formula & symmetry & method & result \\
\hline
Rh5Sn7 & I4mm & r²SCAN & degree of current spin polarization (negative when minority-spin dominated) 0.0 %; smallest principal plasma frequency 2.36 eV; maximum plasma frequency over all directions 3.18 eV; resistivity–mean free path product 25.7 10⁻¹⁶ Ω m²; best-axis ρλ product 22.7 10⁻¹⁶ Ω m²; ρλ along the worst axis 35.0 10⁻¹⁶ Ω m² \\
Ga3 Ge2 Lu3 Ni1 & P6̄2m & r²SCAN & degree of current spin polarization (negative when minority-spin dominated) 0.0 % \\
Ba1 Ge6 & Cmcm & r2SCAN+rVV10 & degree of current spin polarization (negative when minority-spin dominated) 0.0 %; root-mean-square Fermi speed ⟨v_F²⟩^(1/2) 7.22 10⁵ m/s; smallest principal plasma frequency 1.66 eV; resistivity–mean free path product 20.8 10⁻¹⁶ Ω m²; best-axis ρλ product 8.4 10⁻¹⁶ Ω m²; ρλ along the worst axis 88.9 10⁻¹⁶ Ω m² \\
Au1 Cd1 La1 & P6̄2m & r2SCAN+rVV10 & degree of current spin polarization (negative when minority-spin dominated) 0.0 %; largest minus smallest principal plasma frequency 0.85 eV \\
Ru2 Te1 Y2 & R3̄m & r²SCAN & degree of current spin polarization (negative when minority-spin dominated) 0.0 %; smallest principal plasma frequency 1.69 eV; maximum plasma frequency over all directions 3.65 eV; resistivity–mean free path product 19.9 10⁻¹⁶ Ω m²; best-axis ρλ product 14.4 10⁻¹⁶ Ω m²; ρλ along the worst axis 85.1 10⁻¹⁶ Ω m² \\
Al8 Ca1 Cu4 & I4/mmm & r2SCAN+rVV10 & degree of current spin polarization (negative when minority-spin dominated) 0.0 %; root-mean-square Fermi speed ⟨v_F²⟩^(1/2) 7.47 10⁵ m/s; smallest principal plasma frequency 4.45 eV; resistivity–mean free path product 19.4 10⁻¹⁶ Ω m²; best-axis ρλ product 19.1 10⁻¹⁶ Ω m²; ρλ along the worst axis 20.0 10⁻¹⁶ Ω m² \\
La1 Ru1 Si1 & P4/nmm & r²SCAN & degree of current spin polarization (negative when minority-spin dominated) 0.0 %; smallest principal plasma frequency 3.37 eV; maximum plasma frequency over all directions 3.92 eV; resistivity–mean free path product 15.5 10⁻¹⁶ Ω m²; best-axis ρλ product 12.5 10⁻¹⁶ Ω m²; ρλ along the worst axis 17.6 10⁻¹⁶ Ω m² \\
Na5 Sn1 Te1 & P6₃/mmc & r²SCAN & degree of current spin polarization (negative when minority-spin dominated) 0.0 %; smallest principal plasma frequency 0.18 eV; maximum plasma frequency over all directions 2.94 eV; resistivity–mean free path product 40.6 10⁻¹⁶ Ω m²; best-axis ρλ product 27.1 10⁻¹⁶ Ω m²; root-mean-square Fermi speed ⟨v_F²⟩^(1/2) 4.31 10⁵ m/s \\
Rb2Au2Cd & Immm & r²SCAN & degree of current spin polarization (negative when minority-spin dominated) 0.0 % \\
Ba3 H2 Ni4 P4 & I4/mmm & r²SCAN & degree of current spin polarization (negative when minority-spin dominated) 0.0 %; smallest principal plasma frequency 0.73 eV; maximum plasma frequency over all directions 4.87 eV; resistivity–mean free path product 14.5 10⁻¹⁶ Ω m²; best-axis ρλ product 9.9 10⁻¹⁶ Ω m²; ρλ along the worst axis 199.1 10⁻¹⁶ Ω m² \\
Ac1 Au3 Ba2 Si3 & P6₃/mmc & r2SCAN+rVV10 & degree of current spin polarization (negative when minority-spin dominated) 0.0 %; root-mean-square Fermi speed ⟨v_F²⟩^(1/2) 5.28 10⁵ m/s; smallest principal plasma frequency 0.59 eV; resistivity–mean free path product 21.8 10⁻¹⁶ Ω m²; best-axis ρλ product 14.8 10⁻¹⁶ Ω m²; ρλ along the worst axis 421.5 10⁻¹⁶ Ω m² \\
LuPbBi & P4/nmm & r2SCAN+rVV10 & degree of current spin polarization (negative when minority-spin dominated) 0.0 %; root-mean-square Fermi speed ⟨v_F²⟩^(1/2) 7.86 10⁵ m/s; smallest principal plasma frequency 3.86 eV; resistivity–mean free path product 17.0 10⁻¹⁶ Ω m²; best-axis ρλ product 14.8 10⁻¹⁶ Ω m²; ρλ along the worst axis 24.4 10⁻¹⁶ Ω m² \\
Rh5 Ti3 & Pbam & r²SCAN & degree of current spin polarization (negative when minority-spin dominated) 0.0 %; smallest principal plasma frequency 2.91 eV; maximum plasma frequency over all directions 3.26 eV; resistivity–mean free path product 19.0 10⁻¹⁶ Ω m²; best-axis ρλ product 16.5 10⁻¹⁶ Ω m²; ρλ along the worst axis 22.6 10⁻¹⁶ Ω m² \\
CsRh3S6 & P-31m & r²SCAN & degree of current spin polarization (negative when minority-spin dominated) 0.0 %; maximum plasma frequency over all directions 1.90 eV; resistivity–mean free path product 38.2 10⁻¹⁶ Ω m²; best-axis ρλ product 25.5 10⁻¹⁶ Ω m²; root-mean-square Fermi speed ⟨v_F²⟩^(1/2) 1.74 10⁵ m/s \\
H7 La3 & P3̄m1 & r2SCAN+rVV10 & degree of current spin polarization (negative when minority-spin dominated) 0.0 %; root-mean-square Fermi speed ⟨v_F²⟩^(1/2) 4.02 10⁵ m/s; smallest principal plasma frequency 1.59 eV; resistivity–mean free path product 29.6 10⁻¹⁶ Ω m²; best-axis ρλ product 22.5 10⁻¹⁶ Ω m²; ρλ along the worst axis 79.3 10⁻¹⁶ Ω m² \\
Cl4 H1 Zr2 & Pm & r²SCAN & degree of current spin polarization (negative when minority-spin dominated) 0.0 %; smallest principal plasma frequency 1.15 eV; ħω_p,max (r2SCAN) 2.33 eV; resistivity–mean free path product 53.3 10⁻¹⁶ Ω m²; best-axis ρλ product 30.2 10⁻¹⁶ Ω m²; ρλ along the worst axis 96.0 10⁻¹⁶ Ω m² \\